{"formula": "ScIn4N5", "sg": "Cm", "xc": "DFT (PBEsol)", "lowest optical phonon at the zone centre (negative if imaginary) [cm⁻¹]": 92.20}
{"formula": "CrScO4", "sg": "No. 141", "xc": "MACE-MPA-0 (machine-learned potential)", "lowest optical phonon at the zone centre (negative if imaginary) [cm⁻¹]": 59.14}
{"formula": "Pt5AgZn6", "sg": "Cmmm", "xc": "DFT (PBEsol)", "lowest optical phonon at the zone centre (negative if imaginary) [cm⁻¹]": 67.05}
{"formula": "Nb2TaSc3C6", "sg": "No. 12", "xc": "PET-MAD-S 1.6 (machine-learned potential)", "lowest optical phonon at the zone centre (negative if imaginary) [cm⁻¹]": 127.8}
{"formula": "Al5Pd6", "sg": "No. 71", "xc": "PET-OMat-S (machine-learned potential)", "lowest optical phonon at the zone centre (negative if imaginary) [cm⁻¹]": 73.11}
{"formula": "InCuAg4", "sg": "No. 123", "xc": "DFT (PBEsol)", "lowest optical phonon at the zone centre (negative if imaginary) [cm⁻¹]": 57.38}
{"formula": "ZrTeS4", "sg": "No. 10", "xc": "rVV10", "lowest optical phonon at the zone centre (negative if imaginary) [cm⁻¹]": 39.99}
{"formula": "Sc4AsS3", "sg": "No. 139", "xc": "PET-OMAD-S (machine-learned potential)", "lowest optical phonon at the zone centre (negative if imaginary) [cm⁻¹]": 114.5}
{"formula": "Sc2Pd3Au4", "sg": "C2/m", "xc": "PET-OMAD-S (machine-learned potential)", "lowest optical phonon at the zone centre (negative if imaginary) [cm⁻¹]": 70.51}
{"formula": "CoPTe", "sg": "No. 29", "xc": "DFT (PBEsol)", "lowest optical phonon at the zone centre (negative if imaginary) [cm⁻¹]": 118.2}
{"formula": "CsH2I", "sg": "No. 59", "xc": "PBEsol+D3(BJ)", "lowest optical phonon at the zone centre (negative if imaginary) [cm⁻¹]": -196.9, "mean electronic relative permittivity": 3.123, "onset of strong absorption (10 per μm) [eV]": 4.646, "reflectance at 589 nm [%]": 10.08, "refractive index at 589 nm": 1.930, "extinction coefficient at 589 nm": 0.000}
{"formula": "Al4InP5", "sg": "No. 82", "xc": "DFT (PBEsol)", "lowest optical phonon at the zone centre (negative if imaginary) [cm⁻¹]": 107.2}